{"formula": "non-crystalline In–Ga–Zn oxide with [In]:[Ga]:[Zn] = 3:1:1", "case": "O atom (bonded to 2 In and 1 Ga; 1.63 Å from the defect) at interstitial H (charge +1; as a hydroxyl; nearest metals In at 2.6 Å, Ga at 2.7 Å, In at 2.7 Å, In at 2.8 Å and In at 2.8 Å)", "xc": "DFT-r2SCAN", "remark": "not checked against measurements; a learned potential made the glass; without the cell's charged background, about 0.2 eV higher per unit of positive charge; with the core hole its sign may differ", "O 1s BE shift (initial state only) vs. mean O BE of the defect-free film [eV]": 0.01, "ΔEB(O 1s, initial state) with respect to the same site in the defect-free cell [eV]": 0.30}
{"formula": "m-HfO₂", "case": "H in an interstitial position complexed with a Ba dopant on a Hf site, overall spin moment 0 μB when the defect charge is +1, 1 μB when it is 0", "xc": "HISS", "remark": "a lower electronic state was found; one charge is never the lowest (negative U); such values missed their lab check", "vertical PL energy, conduction band electron captured by the defect at q = +1 [eV]": 0.09}
{"formula": "SiHCl₃(ads) → SiHCl₂(ads) + Cl(ads) on Si-terminated tetragonal WSi₂(112), N(CH₃)₂-precovered at 4.0 nm⁻²", "case": "1.24 nm² surface supercell", "xc": "r2SCAN+rVV10//rev-vdW-DF2", "remark": "the same calculation in rev-vdW-DF2 missed its lab check on clean surfaces' barriers; the barrier may be too low, as DFT didn't follow the whole path", "energy barrier for the surface reaction from the adsorbed initial state [eV]": 1.11, "reverse reaction barrier with respect to separately adsorbed products [eV]": 1.89, "ETS relative to the gas-phase reactant [eV]": 0.72}
{"formula": "tungstenite (S₂W)", "sg": "P6₃/mmc", "case": "Nb dopant on a W site complexed with a N dopant on a S site, 2H polytype, at the measured lattice, charge 0, atom: Nb with 1 N at 2.03 Å and 5 S at 2.45 to 2.48 Å, part of the defect", "xc": "HSE06 ΔSCF on r2SCAN geometries", "remark": "such values missed their lab check, which had only other elements", "Nb 3d core-level binding energy shift relative to substitutional Nb on the W site in charge state -1 [eV]": 0.53}
{"formula": "O-site N in amorphous Ga-Zn mixed oxide ([Ga]:[Zn] = 2:1)", "case": "at an O position whose bonds measured 1.82 and 1.95 Å to Ga and 1.98 Å to Zn before the defect was introduced", "xc": "DFT-r2SCAN", "remark": "a learned potential made the glass; not checked against measurements, and a related check on crystals missed; a single hole may be bound too weakly; one site in one model", "(+1/0) donor level below the conduction band [eV]": 0.83, "(0/-1) acceptor level below the conduction band [eV]": 0.39, "(+1/0) donor level above the valence band [eV]": 1.10, "(0/-1) acceptor level above the valence band [eV]": 1.54}
{"formula": "all-amorphous Al₂O₃-on-In₃GaZn₂O₈ stack", "case": "Al atom (bonded to 4 O at 1.74 to 1.80 Å; 4.0 Å from the defect's centre; 4.9 Å into the amorphous Al2O3 from the interface) at an O vacancy with added H (charge +3; 4.7 Å into the amorphous Al2O3 from the interface) in a stack", "xc": "r2SCAN ΔSCF on HSE06 geometries", "remark": "atoms' shifts narrowly missed their lab check; one small model of the interface; includes a wider rearrangement of the stack; atoms move off their sites; the passivant doesn't stay bonded at the defect; the frozen core made Al's shifts 12% off in test molecules", "EB(Al 2p, with defect) − EB(Al 2p, same atom without defect) [eV]": 1.24}
{"formula": "thermal atomic layer deposition of MoSi₂ from MoCl₅ followed by SiH₄ and then H₂ on the Mo/Si-terminated (110) surface of tetragonal MoSi₂", "case": "doses: 10 Pa for 2 s then 100 Pa for 10 s then 100 Pa for 10 s, with 5 s purges", "xc": "a mean-field microkinetic model on rev-vdW-DF2 (worse than guessing on published processes)", "remark": "this model missed its lab check; some by-products' volatility is assumed; no growth of MoSi2; that may be false, as this functional puts deposition too far uphill; the amount may depend on the film's assumed reach; a gap in growth may be false, as a full layer can jam in the model", "net growth per cycle (GPC) of Mo at 200 °C [atoms/nm²]": 0.00, "net growth per cycle (GPC) of Si at 200 °C [atoms/nm²]": 0.0090}
{"formula": "initially bare 4H-SiC(11-20), after adsorbing 18.6 H per nm²", "case": "reaction H(g) → H(surface), 1.07 nm² cell", "xc": "rev-vdW-DF2//r2SCAN+rVV10", "remark": "r2SCAN+rVV10 missed its lab check on metals; a rebuilt layer, which a real surface needn't reach", "average ΔE of reaction over the coverage range from zero to the present coverage [eV]": -3.37}
{"formula": "amorphous InZnO_x (In/Zn = 1/5)", "case": "O atom (bonded to 1 In and 3 Zn; 3.89 Å from the defect) at interstitial H (charge +1; as a hydroxyl; nearest metals Zn at 2.4 Å, Zn at 2.4 Å, Zn at 2.5 Å, Zn at 2.8 Å and Zn at 2.8 Å)", "xc": "LAK on r2SCAN geometries", "remark": "such values missed their lab check; a learned potential made the glass", "¹⁷O QCC (C_Q) [MHz]": 3.19}
{"formula": "cubic Al₃Sc", "sg": "Pm3̄m", "case": "freestanding 0.71-nm-thick (111)-oriented thin film, thickness: 3 atomic layers, top-side adsorbate: ordered N at 3.5 atoms/nm², temperature: 300 K, transport direction: [101̄]", "xc": "DFT-r2SCAN", "remark": "not checked against measurements", "ballistic electrical conductance per unit width with a rigid +0.2 eV shift of the Fermi level [G₀/nm]": 3.10}
{"formula": "reaction ZrF₄* + SiCl₃* → ZrF₃* + SiCl₃F* on Si-terminated ZrSi₂(021) (axes c < a < b)", "xc": "r2SCAN+rVV10//rev-vdW-DF2", "remark": "the same calculation in rev-vdW-DF2 missed its lab check; further bonds break past the saddle", "ETS − EIS, with the reactants adsorbed separately as the initial state [eV]": 1.28}
{"formula": "NH₂O⁻-mediated Ge–Si bond scission in the SiGe model cluster Ge(SiH₃)₃-SiH₃ in water", "case": "3 more waters included explicitly, 1 mol dm⁻³ etchant, proceeds directly with no adduct", "xc": "ωB97M-V/SMD//B3LYP-D4", "remark": "this method missed its lab check; the change with temperature is unreliable; rough, as its top isn't a saddle; ωB97M-V's barriers for Ge and SiGe are far above those from measured etch rates", "ΔG‡ at 80 °C (maximum rise in G from the reactants or any prior minimum) [kJ mol⁻¹]": 145.7, "log₁₀(k_TST/s⁻¹) per bond (80 °C, [etchant] = 1 M)": -8.7}
{"formula": "B diffusion along the coherent interface of Rh(111) with Ru(0001)", "case": "coincidence lattice with 1:1 surface cells, θ = 0°, ε(Ru) = -0.6%, -0.6%", "xc": "RPBE", "remark": "the same calculation in r2SCAN missed its lab check; an idealized interface", "segregation energy relative to the most stable site in bulk Rh (negative = favourable) [eV]": -0.08}
{"formula": "near-interface Si vacancy in a pseudomorphic Si₀.₅Ge₀.₅/Si(001) heterostructure", "case": "4.8 Å into Si from interface 1, 4-fold Si-coordinated site", "xc": "DFT-r2SCAN", "remark": "one site in one model; the same calculation in HSE06 missed its lab check", "effective correlation energy U (negative for negative-U behavior), charge state 0 [eV]": 0.40, "effective correlation energy U (negative for negative-U behavior), charge state -1 [eV]": 0.11}
{"formula": "buckled-dimer Si₀.₅Ge₀.₅(100)p(2×2) surface without adsorbates", "case": "O atom (bonded to 2 Si of the surface) of reacted O2 (split into O (on Si) and O (on Ge and Si)), surface concentration Γ = 0.82 nm⁻²", "xc": "PBEsol ΔSCF on r2SCAN+rVV10 geometries", "remark": "one random arrangement of the alloy; other products may be lower", "O 1s core ionization energy (relative to the vacuum level of the surface with no adsorbate, calibrated using one experimental peak) [eV]": 535.82}
{"formula": "wurtzite Zn₀.₆₇Mg₀.₃₃O(0001) capacitor with short-circuited Au(111) electrodes", "case": "single-domain film of 8 cation layers, minority cations ordered in zigzag chains, sharp interfaces, fcc Au electrodes strained to the film lattice", "xc": "r2SCAN+rVV10", "remark": "not checked against measurements; an electrode reconstructed", "electric field in the film perpendicular to the interfaces (positive in the polarisation direction) [MV/cm]": -3.5}